Calculated properties

crystal  symmetry  functional  G0W0 electron lifetime at 2 eV [fs]  λ_IMFP of electrons at an energy of 2 eV (G0W0) [nm]  λ_IMFP of electrons at an energy of 5 eV (G0W0) [nm]  hot-hole lifetime at 2 eV (G0W0) [fs]  G0W0 hole inelastic mean free path at 2 eV [nm]
YCu4Si3  P4/mmm  G0W0@r²SCAN  14.1  7.4  2.1  9.3  3.6
Ni4Be3Si  R-3m  G0W0@r²SCAN  5.6  6.3  2.0  4.8  0.8
MgAu3  Pm-3m  G0W0@r²SCAN  13.0  15.8  4.1  17.4  13.0
PtTe2  P-3m1  G0W0@r²SCAN  5.2  3.4  2.4  10.5  6.8
YNi2Ga2  P4/nmm  G0W0@r²SCAN  5.5  3.28  0.8  4.1  0.4
CrB-type ScGa  -  G0W0@r²SCAN  3.99  1.2  0.4  2.5  1.4
TiRh3  Pm-3m  G0W0@r²SCAN  11.7  3.2  1.1  4.3  1.3
L12 HfIr3  -  G0W0@r²SCAN  7.7  3.3  2.6  4.7  1.8
tantalum digermanide (TaGe2)  P6222  G0W0@r²SCAN  13.6  4.8  1.2  14.6  4.7
Ti2MoIr  Fm-3m  G0W0@r²SCAN  13.9  3.9  1.0  4.0  1.84
Ba3Sn2  I4/mmm  G0W0@r²SCAN  4.2  1.4  0.6  2.2  0.8
Y5SbTe4  I4/mmm  G0W0@r²SCAN  3.8  1.32  0.6  11.7  5.8
HgSn2As2  R-3m  G0W0@r²SCAN  11.3  9.2  2.11  5.1  4.4
Ca2InGe2  P4/mbm  G0W0@r²SCAN  8.6  4.9  0.7  4.5  2.4
B2 NiAl  Pm-3m  G0W0@r²SCAN  9.0  6.6  3.4  5.2  0.95
Pd4Au  Immm  G0W0@r²SCAN  7.0  8.4  2.91  1.6  0.5